Computed values

RhPt5 [Cmmm], +3% biaxial strain in the (010) plane; r2SCAN; longest distance from Pt to its first shell of neighbours: 2.852 Å; strain normal to the (010) plane: -4.043 %